Calculated properties

Crystal, Case, Functional, Activation energy of the reverse reaction from the separately adsorbed products [eV]
CH3CH2OH* dissociation to CH2CH2OH* and H* on the Ru(0001) surface at a Cp precoverage of 1.9 nm⁻², slab cell with a surface area of 1.59 nm², RPBE//rev-vdW-DF2, 0.88